First-principles data

BaTeSe (Imm2) was studied in r2SCAN+rVV10, where its cell volume per atom equals 35 Å³/atom.

GeTe$_{2}$O$_{6}$ (P2$_{1}$/c) was studied in DFT-r2SCAN, where its Ge–O nearest-neighbor distance equals 1.88 Å and its Te–O nearest-neighbor distance equals 1.88 Å.